DFT results

At the PET-MAD (a learned potential) level, a (11$\bar{2}$2) Ru grain boundary containing one O atom in each of interstitial voids 2 and 3 shows a ΔE$_{seg}$ per defect of -1.46 eV, a grain-boundary energy γ$_{GB}$ of -1.43 J/m² and a grain boundary excess volume of 0.727 angstrom.

According to r2SCAN, the boron impurity occupying silicon site 1 in plane 3, surrounded by 4 Si, at an amorphous Ti$_{0.33}$Si$_{0.67}$ contact on silicon (sample 4) has a dopant-induced volume change of -9.75 Å³, an energy remaining after the dopant is removed of 0.0017 eV and an absolute value of the volume change that persists after the dopant is removed of 0.057 Å³.

According to r²SCAN (VASP), O2 on Re(0001) at +2% strain, with oxygen at 3/4 ML has an O$_2$ dissociation barrier of 0.03 eV, a dissociative adsorption energy of O$_2$ of -6.93 eV and a Φ before O$_2$ adsorption of 6.14 eV.

According to r²SCAN (our DFT code), O* on the Re monolayer of Re/Pt/Pd(111) with -2% applied strain (remark: may be unconverged) has an adsorption-induced work-function shift ΔΦ at θ = 1/4 ML of -0.16 eV.

At the PET-MAD (a learned potential, unrelaxed) level, Se substituting for Si in the amorphous Ti$_{0.50}$(Si,Ge)0.50 film of a contact to Si$_{0.5}$Ge$_{0.5}$ (sample 4, site 2, 5 Ti and 2 Si neighbors) shows an energy of segregation from the bulk of -1.57 eV.

At the HSE06 level, As hopping along Si¹⁺-O-Sn(for Si⁴⁺) at a Si(110)/SiO2 interface, model A (across 34: Si-O-Si 164°) at +0.7% strain shows an E$_{form}$ vs. the atom in crystalline Si of 2.76 eV and a final-state energy relative to the initial state of the hop of -0.611 eV.

According to PET-MAD (a learned potential), a 4-fold supercell of the Cu Σ27(115) boundary doped interstitially with S at site 1 has a ΔE$_{seg}$ per defect of -0.282 eV, a grain-boundary energy γ$_{GB}$ of 0.711 J/m² and a grain boundary excess volume of 0.442 angstrom.

According to kinetic Monte Carlo on the mean of r²SCAN and BEEF-vdW, the oxygen adlayer formed by exposing W(110) to 4 langmuirs of O$_2$ at 200 K has a Θ(O) of 0.63 ML.

According to PET-MAD (a learned potential, unrelaxed), Sn substituting for Si on the film side of the interface between Si and amorphous Ti$_{0.50}$Si$_{0.50}$ (sample 23, site 3, coordinated by 5 Ti and 2 Si) has an energy of segregation from the bulk of -0.352 eV.

According to LDA (CP2K, unrelaxed, basis: double-ζ polarised, mesh ang: 28, transmission mesh ang: 130), a clean Σ9(221) boundary in molybdenum has a resistance-area product of 0.8859 fΩ m².

According to r²SCAN (VASP, relaxed, test path: True), C hopping along O-Si⁴⁺-NH(for O) at a thick Si(001)/SiO2 interface, model A (around 18: Si-O-Si 136° and 129°) at +6.0% strain has an E$_{form}$ vs. the atom in crystalline Si of 4.26 eV and a migration energy of 2.31 eV.

According to r²SCAN (our DFT code, four layers), O$_{ads}$ on (111)-oriented Pd has a ΔE$_{ads}$(O, θ = 1/4 ML) of -1.59 eV and an adsorption-induced work-function shift ΔΦ at θ = 1/4 ML of 0.52 eV.

According to a tunnelling model on r²SCAN (VASP, relaxed, force limit: 0.01), the selenium atom replacing silicon at film site 5, with 6 titanium and 2 silicon neighbours, in wide sample 4 of an amorphous Ti$_{0.50}$Si$_{0.50}$ contact to silicon has a log₁₀[ρ$_c$/(Ω cm²)] of -9.32.

At the HSE06 (CP2K, on relaxed structures) level, the Si⁰–Si²⁺–O pathway for silicon migration (entry 46, Si–Si distance of 2.34 Å and Si–O–Si angle of 150°) in model B of the interface between (001) silicon and SiO$_2$ at +5.6% strain shows an E$_{form}$ vs. the atom in crystalline Si of 3.51 eV and a final-state energy relative to the initial state of the hop of -0.024 eV.

According to r²SCAN (VASP, relaxed), Ga for Ge in plane 5 (site 3, with 3 Ge and 1 Si as neighbours) at a contact of amorphous Ti0.50(Si,Ge)0.50 on Si0.5Ge0.5, sample 9 has an energy of segregation from the bulk of -0.299 eV, a ΔΦ$_{Bn}$ of 0.991 eV and a dopant-induced volume change of -3.33 Å³.

At the r²SCAN (our DFT code, relaxing) level, the Σ19(116) Cu GB (variant 2) with O_i at site 1 shows a ΔE$_{seg}$ per defect of -0.941 eV, a grain-boundary energy γ$_{GB}$ of 0.461 J/m², a grain boundary excess volume of 0.339 angstrom and a resistance-area product of 0.3245 fΩ m².